Computed values

| Compound | System | Theory | Remark | Result |
|---|---|---|---|---|
| amorphous oxide of In and Ga in the atomic ratio 3:1 | O atom (bonded to 2 In and 1 Ga; 3.19 Å from the defect) at an O vacancy holding two H (charge 0; as two H on metals; the missing O was bonded to 2 In and 2 Ga; nearest metals Ga at 1.8 Å, In at 2.3 Å, Ga at 2.5 Å, In at 2.6 Å and Ga at 3.5 Å) | HSE06 on r²SCAN geometries | such values missed their lab check; a learned potential made the glass | NQCC C_Q for ¹⁷O 6.75 MHz |
| an O vacancy with added H near the interface of Hf0.5Zr0.5O2/SiO2 on Si(001) | 0.1 Å into the amorphous Hf0.5Zr0.5O2 from interface 2, the first interface of SiO2 with Hf0.5Zr0.5O2 | DFT (r2SCAN) | one site in one model; the passivant doesn't stay bonded at the defect; includes a wider rearrangement of the stack; its depth differs with its charge; the same calculation in HSE06 missed its lab check | +3/+1 trap level above the silicon valence band edge 0.22 eV |
| loss of one H atom from adsorbed Hf(NH)F3 to the Hf/N-terminated HfN(100) surface, leaving HfNF3* and H* | - | harmonic transition-state theory on rev-vdW-DF2 | this method missed its lab check on barriers; the barrier may be too low, as DFT didn't follow the whole path | log10 of the rate constant of the forward reaction in s⁻¹ at 200 °C -1.5; log10 of the rate constant of the forward reaction in s⁻¹ at 300 °C 1.1; log10 of the rate constant of the forward reaction in s⁻¹ at 400 °C 3.0; log10(k<sub>rev</sub>/s⁻¹) at 300 °C, per site at unit coverages 2.5 |
| clean Pd(111) | reacted HCl (split into Cl (on Pd) and H (on Pd)), coverage 0.95 per nm² | r²SCAN on r²SCAN+rVV10 geometries | other products may be lower | work function after adsorption 5.38 eV |
| interstitial O near the interface of SiO2 on 4H-SiC(11-20) | 7.4 Å into the 4H-SiC from interface 2, bonded to 1 C + 2 Si at charge +2, bonded to 4 Si at charge -2 | TASK | one site in one model; its depth differs with its charge; the same calculation in HSE06 missed its lab check | E<sub>t</sub> − E<sub>v</sub> (0/-2), 4H-SiC 2.18 eV |
| bare RuO2(110) | ordered monolayer of the carboxylic acid C5H10O2 (R-COOH → RCOO* + H*, R = butyl, H* on a surface anion), 2.55 molecules per nm², 1 per cell | optB88-vdW on rev-vdW-DF2 geometries | not checked against measurements; r2SCAN+rVV10's magnetism here may be an artefact; noisy by about 0.05 eV | substrate work function before coating 5.75 eV |
| gaseous PdCp2 | name: bis(cyclopentadienyl)palladium | ωB97M-V//ωB97X-D3(BJ) | a ground state's spin is unsure | contribution of carbon 2p atomic orbitals to the molecular orbital that loses an electron on vertical ionization 68 %; contribution of palladium 4d atomic orbitals to the molecular orbital that loses an electron on vertical ionization 32 %; root-mean-square (RMS) radius of the orbital from which the electron is removed in vertical ionization 2.2 angstrom |
| unsupported 2-cation-layer ZrO<sub>2</sub> (110) slab cleaved from the tetragonal P42/nmc phase | indexed on a 3.6 × 3.6 × 5.2 Å cell, in-plane lattice relaxed, with areas as cut, bare | HSE06 on r²SCAN+rVV10 geometries | not checked against measurements; the film left that phase as it relaxed, and what it became depends on the search; the k-mesh can miss a band edge | VBM depth below the mean vacuum level of the two faces 9.36 eV; electron affinity referenced to the mean vacuum level of the two surfaces 3.14 eV; theoretical energy gap (counting any surface states) 6.22 eV |